At the r2SCAN+rVV10 level, OsF₆ (Pnma) shows a max. atomic-sphere spin moment m_s of 0.87 μB and a total energy of the lowest non-AM ordering minus that of the lowest AM ordering of -6.9 meV per magnetic atom.

At the r2SCAN+rVV10 level, AuSn₅Sb₄ (I4/mmm) (remark: metallic, and in good metals electrons carry most of the heat) shows a Pugh's ratio B/G of 2.60, a P-wave velocity V_P of 3.50 km/s, a transverse wave speed c_T of 1.77 km/s, an average sound velocity of 1.98 km/s, a Θ_D of 196 K and a minimum lattice contribution to the thermal conductivity of 0.43 W/(m K).

According to r2SCAN+U+rVV10, α-MoCl₃ (C2/m) has an energy above the ground-state hull of 0.0 meV per atom and a mass density of 3.45 g/cm^3. In the lab, it shows a density of 3.74 g/cm³ (α).

At the r2SCAN level, CaRu₂Zn₂C (P4/mmm) (remark: metallic, and in good metals electrons carry most of the heat) shows a Pugh's ratio B/G of 2.04, a P-wave velocity V_P of 5.81 km/s, a transverse wave speed c_T of 3.17 km/s, an average sound velocity of 3.53 km/s, a Θ_D of 424 K and a minimum lattice contribution to the thermal conductivity of 1.1 W/(m K).

At the r2SCAN level, La₈Nb₇O₂₂ (Ccc2) shows a closest Nb–O contact distance of 2.10 Å and a closest La–O contact distance of 2.39 Å.

According to r2SCAN, Hf₂GeP (P6₃/mmc) has a DOS(E_F) of 0.54 per eV per atom.

According to r2SCAN, Sr4CaMn2O6S2 (P-4m2) has a cell volume per atom of 16.8 Å^3/atom.

At the r2SCAN level, PuRuAsH₂ (Cmcm) shows an unscreened Drude ħω_p of 2.55 eV, a minimum Drude plasma frequency over polarization directions of 1.33 eV, a first (lowest) plasmon energy of 18.25 eV, a total solar absorptance of an opaque surface of 51 %, a daylight transmittance of a 10 nm film of 32 % and a spectral width of the hyperbolic regime of 0.00 eV.